At the PBEsol+DMFT level, VReP2 (space group #164) shows a largest long-lived d-shell local moment in the paramagnetic state of 0.200 Bohr magnetons, a highest instantaneous on-site magnetic moment of the d electrons of 1.823 Bohr magnetons and a quasi-particle mass in units of the bare band mass of 1.158.
According to LDA, MgRhCu2 (space group #139) has a computed bandgap energy of 0.0 eV.
At the SevenNet-0 (machine-learned potential) level, WNiPd3 (space group #8) shows an isotropic shear modulus μ (Hill approximation) of 43.24 GPa, a modulus of elasticity (Hill average) of 120.9 GPa, a maximum phonon frequency at Γ (simulation cell) of 204.4 1/cm, a ΔE_mix vs. I4/m WPd4 and I4/m WNi4 of 36.71 meV/atom, a VRH Poisson's ratio of 0.399 and a longitudinal sound velocity v_l (polycrystalline) of 4.445 km/s.
At the r²SCAN level, HfSiC2 (space group P63mc) shows a reciprocal of the direction-averaged inverse hole effective mass of 0.501 m_e.